At the HISS level, the point defect Br<sub>O</sub> in c-indium sesquioxide (spin-polarized, total moment 0 μB at charge state +3 and 1 μB at charge state +2) (remark: a lower electronic state was found; the host also self-traps holes; such values missed their lab check) shows a vertical absorption energy for exciting a valence band electron to the defect at charge +3 of 3.11 eV.
According to DD-r2SCAN, the point defect Ru<sub>Zn</sub> in ZnO (zinc(II) oxide) (spin-polarized, total moment 5 μB at charge state +1 and 4 μB at charge state 0) (remark: such values missed their lab check) has a vertical optical transition energy for electron ionization at q = 0 of 1.53 eV and a classical (Franck-Condon) emission energy for radiative hole capture at charge 0 of 1.82 eV.